First-principles data

DFT (PBEsol) predicts that Cl_Te in KAuTe (potassium gold telluride) (P6₃/mmc) (sublattice concentration 1/8) has a calculated gap between filled and empty levels of 0.000 eV.
N12-SX gives the (110) surface of BaGeAs2 (I-42d) (15.8 Å film) a calculated smallest direct gap of 1.554 eV.
MGGAC predicts that the intermetallic Ir₃Zn (100) surface (Imm2) (6.8-Å-thick slab) has a work function of 4.67 eV.
DFT (PBEsol) predicts that the chromium antimony trisulfide (001) surface (Pnma) (12.5-Å-thick slab) has a largest spin moment on one atom of 2.769 μB.
DFT (PBEsol) gives Te substituting for P in rock-salt YP (Fm-3m) (1 in 16) a density of states within about 0.4 eV of the Fermi level of 0.133 states/eV per atom.
EAM (force field) predicts that Pt8Pd (I4/mmm) has a bulk modulus of 284 GPa.
r2SCAN+D3(BJ) predicts that an atomically thin sheet of SbSeCl (P6₃mc) (1-layer) (remark: doubtful) has an electron affinity of 5.24 eV.
HSE06 hybrid DFT predicts that the (010) surface of Cu2HgGeSSe3 (Cm) (8.0 Å film) has an ionization energy of 6.27 eV.
DFT (PBEsol) gives neutral vanadium on the iron site in VCrFeSi (vanadium chromium iron silicide) (F4̄3m) (32-atom cell, μi = μi(pure element)) a defect formation energy of 0.31 eV.
DFT (PBEsol) predicts that Nb_Hf (next to 2 S, 2 Se and 2 Te) in Hf₂S₂SeTe (Pm) (sublattice concentration 1/8) (remark: doubtful: it includes the strain energy of another functional's geometry) has a substitution energy of 1.81 eV.
DFT (PBEsol) gives intermetallic Cr₃Ni₅ (Cmmm) (remark: doubtful) a lattice constant a of 6.954 Å, a lattice constant b of 7.204 Å and a lattice constant c of 3.436 Å.
PET-OMat-S (machine-learned potential) predicts that the (110) surface of MnFe2Ni (P4mm) (6.9 Å film) has a surface energy of 2.45 J/m2.